Simulation summary

[r2SCAN] (211)-oriented pyrochlore Gd2O7Ru2 surface, on: cation: ΔE_ads(H2O) at a metal/metalloid cation site = -1.55 eV
[r2SCAN] Pd12PtCu6 (R-3): ρ_calc = 11.61 g/cm^3, ΔE vs. competing phases = 19 meV per atom, crystal binding energy relative to isolated atoms = 4.19 eV per atom, electronic density of states at the Fermi level N(E_F) = 1.17 per eV per atom
[r2SCAN] (101)-oriented Ca2Ge2Ni3 surface (Pmma, No. 51), no spin: workfunction = 3.06 eV
[r2SCAN] Ti4Ga2AlGe5 (I-4m2), interstitial Be: binding energy E_b of one inserted Be atom = -0.57 eV, effective volume of one added beryllium atom = 9.9 Å3, net cell magnetic moment change ΔM for one added Be atom = 0.00 Bohr magnetons
[r2SCAN] (111)-oriented Ba2SiZn3 surface (Fmmm, No. 69): non-dissociative NH3 adsorption energy with the r2SCAN functional = -0.59 eV
[r2SCAN] Ba5InIr4O18 (P1, No. 1) (remark: the magnetic order is undecided): net magnetic moment μ = 0.04 μ_B/atom
[r2SCAN+rVV10] (010)-oriented MgO4Ru surface (P2/c, No. 13): electron affinity (semilocal DFT) = 6.26 eV, ionization energy (IE) calculated with a semilocal XC functional = 6.49 eV
[r2SCAN] (100)-oriented Bi16LuMg7O48 surface (Fmmm, No. 69): surface energy σ = 1.05 J/m^2
[r2SCAN] Cu(BF4)F (C2/c): theoretical smallest direct gap = 1.63 eV
[r2SCAN] Au16PdY15 (Fm-3m, No. 225): lowest optical phonon frequency ω_opt(Γ) = 6 cm⁻¹, ω_max(Γ) without LO-TO splitting = 183 cm⁻¹
[r2SCAN] (010)-oriented monoclinic MgO4W surface: electron affinity (semilocal DFT) = 3.47 eV, ionization energy (IE) calculated with a semilocal XC functional = 7.27 eV
[RPBE] CeNi2GeN (Cmcm): CH3 adsorption energy (RPBE) = 0.96 eV
[HSE06] trigonal As2Mg3: theoretical smallest direct gap = 1.77 eV, theoretical E_g (with SOC) = 1.50 eV [measured: As2Mg3 (cubic, Ia-3): band gap 2.6 eV]
[r2SCAN] (201)-oriented AlHfMo surface (Cmcm, No. 63): surface energy σ = 2.37 J/m^2
[r2SCAN+rVV10] CrSe4Te (P2/m, No. 10): area-normalized exfoliation energy = 20.25 meV/Å^2
[r2SCAN] GaMn2Zn (P4/mmm, No. 123): volume = 14.2 Å3/atom
[r2SCAN] Ag2GeHgS4 (I-42m, No. 121): shear modulus G = 16 GPa, Young's modulus = 44 GPa
[PBEsol] AcBi2Hg (P4/nmm, No. 129): theoretical band-gap energy = 0.00 eV
[BEEF-vdW, on RPBE's structures] RuAl4 (P-421c), (101) surface, slab: large: BEEF-vdW oxygen adsorption energy E_ads = -1.815 eV
[r2SCAN] Y2AlVO6 (P21/c) (remark: the magnetic order is undecided): net magnetic moment μ = 0.20 μ_B/atom
[r2SCAN] BCu2InS4 (I-42m, No. 121): ionisation energy of a hydrogen-like donor = 25.3 meV, effective donor Bohr radius a_D = 25.7 Å, static permittivity ε_s in the screened Coulomb potential of a point charge = 11.0
[r2SCAN+rVV10] trechmannite (AgAsS2): compression modulus = 38 GPa
[r2SCAN] (10-11)-oriented hexagonal GeSb4Te7 surface (P-3m1, No. 164): surface energy σ = 0.25 J/m^2
[r2SCAN] (010)-oriented AgCd2InS4 surface (Pmn2_1, No. 31): surface energy σ = 0.40 J/m^2